First-principles data

- Ir₃Si (I4/mcm, #140), under biaxial strain of +4.5% in the (001) plane, other dimensions fixed: MS1 near-Fermi-level density of states (DOS, window half-width ≈ 0.2 eV) 0.712 states/eV per atom, ΔE vs. the undeformed cell 112.5 meV per atom, average in-plane stress (σxx + σyy)/2 (tensile > 0) 26.23 GPa
- Cs₃RbGa₄H₄ (Pm, #6): PBEsol near-Fermi-level density of states (DOS, window half-width ≈ 0.4 eV) 0.246 states/eV per atom
- La2PtPd (Pmc21): r2SCAN calculated band gap Eg 0.00 eV
- K₅PtAuO₂ (P4/mmm, #123): MACE-MPA-0 (machine-learned potential) elastic tensor component C44 7.54 GPa, Poisson's ratio (Hill) 0.270, polycrystalline longitudinal elastic wave velocity vl 2.993 km/s, S-wave velocity of the polycrystalline material 1.680 km/s, Debye temperature derived from elastic moduli 179.1 K